Simulation summary

## Am2PN4 in Pnma
r2SCAN results
field gradient Vzz (P): 1.34 ×10²¹ V/m²
field gradient's asymmetry (P): 0.98

## Sr3Mg2Sn4 in C2/m
r2SCAN results
elastic constant (C46): -0.6 GPa

## Ba2Ga3Ge5 in P-4m2
r2SCAN results
wavelength (dip in reflectance): 660 nm
reflectance (dip in reflectance): 58 %

## Tl2PbZrSe4 in C2/c
r2SCAN+rVV10 shifted to the HSE06 gap results
calculated onset above band gap: 0.82 eV
onset of direct absorption at 10 per μm: 2.41 eV
direct absorption at 589 nm: 2.9 per μm
efficiency of an ideal solar cell 0.5 μm thick by direct absorption: 12.6 %

## monoclinic C8H6N2O3 in P2_1/c
r2SCAN+rVV10 results
electron mass (along c): 15 m_e
electron mass (along b): 23 m_e
electron mass (normal to the bc plane): 29 m_e

## monoclinic C9H12N4O in P2_1
r2SCAN+rVV10 results
nearest neighbours (H–O): 0.98 Å
nearest neighbours (H–N): 1.02 Å
nearest neighbours (C–H): 1.08 Å
nearest neighbours (C–N): 1.32 Å
nearest neighbours (C–C): 1.39 Å

## cubic RuMn in Pm-3m
r2SCAN results
states at the Fermi level: 0.49 per eV per atom

## LaBi3Cr4O12 in Pm
r2SCAN+U results
energy above hull: 18 meV/atom
density: 8.27 g/cm³
formation energy with spin-orbit coupling: -2.112 eV/atom